Simulation summary

[WC] HfZrN₂O in I4mm, #107: ΔHf = -2.43 eV atom⁻¹